Computed values

formula; space group; system; functional; remark; density of states N(E) averaged over approximately EF ± 0.2 eV [states/eV per atom]
PtTe5; -; (100) slab, ~10 Å thick, outermost Te replaced by Se; HSE06; -; 0.354
Ba3Ge4; Immm, No. 71; (010) facet, film thickness 7.5 Å; PBEsol; -; 0.692
Sn2PdLa8; C2/m, No. 12; (001) facet, film thickness 12.9 Å; r2SCAN; -; 0.952
Zr2Te; C2/m, No. 12; (100) facet, film thickness 15.2 Å; r2SCAN+D3(BJ); -; 0.856
NbTi5C6; C2/m; (010) surface, 13.8 Å film; v2-sregTM; -; 0.302
Sc5S2; C2/c, No. 15; (001) facet, film thickness 6.2 Å; HSE12s; -; 0.889
PtZr2Ge; P21/m, No. 11; (010) facet, film thickness 3.9 Å; r2SCAN; -; 0.990
InCuAuHf; -; (110) slab, ~9 Å thick, outermost Cu replaced by Ni; PBEsol; -; 0.623
Mo2VC2; R-3m, No. 166; -; HSE06; -; 0.413
AgPdZr; P63/mmc, No. 194; -; PBEsol; -; 0.672
Sn4Al; Ccce, No. 68; -; HSE06; doubtful; 0.430
AlCuAg; I4mm, No. 107; (100) facet, film thickness 6.3 Å; r2SCAN; -; 0.383
HfSc2Mg; P4/mmm, No. 123; (110) facet, film thickness 4.5 Å; WC; -; 1.331
PtTa; P4/nmm, No. 129; (110) facet, film thickness 11.8 Å; r2SCAN+D3(BJ); -; 0.585
Zr2TaSe6; R-3; -; r2SCAN+D3(BJ); doubtful: the average over energy may be far from the value at the Fermi level itself, and can even change the other way; 0.407
TiAl; I41/amd; (001) surface, 10.9 Å film; MS-B86bl; -; 0.694